Compound & Symmetry & System & Theory & Electron–hole binding energy of the lowest direct excitonic state [eV] & Photon energy of the first optically allowed exciton resonance [eV] & n(589 nm) with excitonic effects \\
\hline
F$_3$HSi & Cmc2$_1$, No. 36 & at 1.5 gigapascals & HSE06+BSE & 2.911 & 7.391 & 1.459 \\